Calculations on Mg_4 cluster adsorbed on Rh(111) (lowest heaped or upright form) with DFT-PBEsol yield a minimum Mg–Mg distance within the cluster of 3.08 angstrom, a shortest adsorbate–Rh(surface) distance of 2.51 angstrom, a total Bader charge of the cluster of 3.14 e, a Hirshfeld-partitioned net spin moment on the supported cluster of 0.0 μB and an E_adh, frozen free-cluster reference (positive = bound) of 7.00 eV.
Calculations on a 6-atom magnesium nucleus on the clean InP(110) surface (lowest heaped or upright form) with r2SCAN+rVV10 yield a minimum Mg–Mg distance within the cluster of 2.97 angstrom, a shortest adsorbate–P(surface) distance of 2.55 angstrom, a total Bader charge of the cluster of 6.10 e, a Hirshfeld-partitioned net spin moment on the supported cluster of 1.4 μB and an E_adh, frozen free-cluster reference (positive = bound) of 8.65 eV.
Calculations on a 5-atom Mg cluster on Pt(111) (lowest heaped or upright form) with r2SCAN+rVV10 (remark: the program warned about an electronic state) yield a minimum Mg–Mg distance within the cluster of 3.00 angstrom, a shortest adsorbate–Pt(surface) distance of 2.53 angstrom, a total Bader charge of the cluster of 4.52 e, a Hirshfeld-partitioned net spin moment on the supported cluster of 0.0 μB and an E_adh, frozen free-cluster reference (positive = bound) of 12.83 eV.
With r2SCAN+rVV10, we obtain for a 2-atom Mg cluster on clean TiSi2(001) in the C54 structure (lowest flat-lying form) (remark: the thin slab distorts; the surface is metastable, as it has a lower form) a minimum Mg–Mg distance within the cluster of 3.11 angstrom, a shortest adsorbate–Si(surface) distance of 2.62 angstrom, a Hirshfeld-partitioned net spin moment on the supported cluster of 0.0 μB and an E_adh, frozen free-cluster reference (positive = bound) of 2.84 eV.